First-principles data

ordered AgI0.25Cl0.75 (Pm-3m) by GGA-PBEsol (remark: doubtful: the cell and its end members may not have kept one structure) → alloy formation enthalpy from the Fm-3m parent compounds AgCl and AgI 16.95 meV/atom
ordered AgI0.75Cl0.25 (Pm-3m) by GGA-PBEsol (remark: doubtful: the cell and its end members may not have kept one structure) → alloy formation enthalpy from the Fm-3m parent compounds AgCl and AgI 16.66 meV/atom
ordered AgI0.5Cl0.5 (P4/mmm) by HSE06 (remark: doubtful: it includes the strain energy of another functional's geometry) → alloy formation enthalpy from the Fm-3m parent compounds AgCl and AgI 17.96 meV/atom